Simulation summary

formula; symmetry; case; functional; remark; top optical phonon [cm-1]
SrAu2; Fd-3m; -; PBEsol; without LO-TO splitting; 161
HfZrPtSe6; P3m1; sheared by +3.38% between the [11-20] and [1-100] axes; rVV10; without LO-TO splitting; 246
TiO; P-62m; -0.8% biaxial strain in the (10-10) plane; PET-MAD-S 1.6 (machine-learned potential); without LO-TO splitting; 600
HfZnIn2; P4/mmm; -; HSE06; without LO-TO splitting; 178
Mg6NiPtPd4; I4/mmm; -; r²SCAN; without LO-TO splitting; 328
In5PAs2Sb2; Imm2; sheared by +3.6% between the [100] and [001] axes; PBEsol; without LO-TO splitting; 305
D022 VPd3; I4/mmm; -; MACE-MPA-0 (machine-learned potential); without LO-TO splitting; 191
K6O2S; P-31m; at 3 gigapascals; LDA; without LO-TO splitting; 357
SrMn2Sb2; P-3m1; (0001) biaxial strain, ε = +2%; HSE06; "not the ground state; doubtful: it relaxed to a cell whose proportions differ from the given one's by over 8%; without LO-TO splitting"; 175
CaYC4; Cmmm; -; HSE06; without LO-TO splitting; 1863
MnCo; Pmma; at 2 gigapascals; HSE06; without LO-TO splitting; 329
TiMoGeSi3; C2; -; PBEsol; without LO-TO splitting; 426